Computed values

Task: estimate the r²SCAN result for TiCoRuGe (space group F-43m).
Answer: real part of the dielectric constant at a wavelength of 633 nm 16 and imaginary part of the relative permittivity at 633 nm 12

Q: What does r²SCAN+U give for Cu$_3$ZnMn$_4$O$_{12}$ (space group Im-3)?
A: The saturation magnetization is 0.57 T.

Q: What does r²SCAN+U give for CaCr$_3$O(PO$_4$)$_3$ (space group P2$_1$/m)?
A: The P–O nearest-neighbor distance is 1.51 Å, the Cr–O nearest-neighbor distance is 1.88 Å and the Ca–O nearest-neighbor distance is 2.41 Å.

Task: estimate the r²SCAN+rVV10 result for RbLi2AgBr4 (space group I-42m).
Answer: electron band mass 0.39 m0

Task: estimate the r²SCAN result for ZrPtGa (space group P-62m).
Answer: interband part of Im ε(ω) at a photon energy of 3 eV 16 and interband part of Im ε(ω) at a photon energy of 5 eV 13

Task: estimate the r²SCAN result for Sc4AuC2P (space group P-6m2).
Answer: plasma frequency ω$_p$ 2.63 eV, √⟨v_F²⟩ 4.58 ×10⁵ m/s, ρλ 34.2 ×10⁻¹⁶ Ω m², lowest Drude plasma frequency 0.48 eV, ħω_p (max) 3.21 eV and product of resistivity and electron mean free path along the most favourable axis 23.2 ×10⁻¹⁶ Ω m²

Task: estimate the r²SCAN result for B2 HfCo (space group Pm-3m) (remark: metallic, and in good metals electrons carry most of the heat).
Answer: ratio of bulk modulus to shear modulus 1.77, longitudinal sound velocity 4.63 km s⁻¹, transverse speed of sound 2.63 km s⁻¹, mean sound speed 2.92 km s⁻¹, Debye temperature θ$_D$ 346 K and κ$_L$,min 0.87 W/mK

Q: What does r²SCAN give for NiAuIn$_2$ (space group P-3m1)?
A: The plasma frequency ω$_p$ is 7.06 eV, the √⟨v_F²⟩ is 9.75 ×10⁵ m/s, the ρλ is 9.85 ×10⁻¹⁶ Ω m², the lowest Drude plasma frequency is 5.44 eV, the ħω_p (max) is 7.74 eV and the product of resistivity and electron mean free path along the most favourable axis is 8.33 ×10⁻¹⁶ Ω m².